DFT results

When monoclinic Nb1 Pt1 S3 Se1 (space group Pm, No. 6) is calculated with HSE06+D3(BJ), the density of states within about 0.4 eV of the Fermi level is 0.235 states/eV per atom.
We ran DFT (r2SCAN) on tetragonal Cu2 La1 O4 (space group I41/a, No. 88) and found that its density of states within about 0.4 eV of the Fermi level is 0.215 states/eV per atom, its spin polarisation near the Fermi level is 79.74 % and its largest spin moment on one atom is 0.342 μB.
We ran DFT (r2SCAN) on the neutral Nb vacancy (Vac_Nb) in trigonal C6 Nb1 Ta4 V1 (space group P3m1, No. 156) (simulation box of 48 atoms) and found that its density of states within about 0.4 eV of the Fermi level is 0.307 states/eV per atom.
When a neutral Al vacancy in MgLaCoAl2 (space group P4/mmm) (30-atom cell) is calculated with DFT (r2SCAN), the density of states within about 0.4 eV of the Fermi level is 0.496 states/eV per atom.
When orthorhombic Nb1 S2 Se6 W3 (space group Imm2, No. 44) is calculated with SG4, the density of states within about 0.4 eV of the Fermi level is 0.343 states/eV per atom.
We ran vdW-DF3-opt2 on Y6As2P3Bi (space group C2) and found that its density of states within about 0.4 eV of the Fermi level is 0.149 states/eV per atom.
When Pt on the Au site (Pt_Au) in rhombohedral Au1 Cu2 Ga1 Sc4 (space group R-3m, No. 166) (substituted fraction x = 1/4) is calculated with hybrid DFT (HSE06), the density of states within about 0.4 eV of the Fermi level is 0.506 states/eV per atom.
When TaPt (space group Pmma) is calculated with BLYP, the density of states within about 0.4 eV of the Fermi level is 0.571 states/eV per atom.
We ran rev-vdW-DF2 on a neutral native Ca interstitial (Ca_i) in rhombohedral Ca3 Cu4 (space group R-3, No. 148) (simulation box of 28 atoms) (remark: doubtful: the cell, or its vacuum, may be too small for this result) and found that its density of states within about 0.4 eV of the Fermi level is 0.525 states/eV per atom.
We ran r2SCAN+D3(BJ) on a neutral Ge-on-Si antisite defect (Ge_Si) (site 1 of 7) in trigonal C2 Ge3 Si7 (space group P3m1, No. 156) (simulation box of 36 atoms) and found that its density of states within about 0.4 eV of the Fermi level is 0.093 states/eV per atom.
When a neutral N vacancy (site 3 of 3) in HfZr3N2 (space group Cmmm) (24-atom cell) is calculated with hybrid DFT (HSE06), the density of states within about 0.4 eV of the Fermi level is 0.402 states/eV per atom.
When triclinic Mg5 Pt20 Sn2 Zn13 (space group P1, No. 1) (well-separated dopants) is calculated with HSE12, the density of states within about 0.4 eV of the Fermi level is 0.173 states/eV per atom.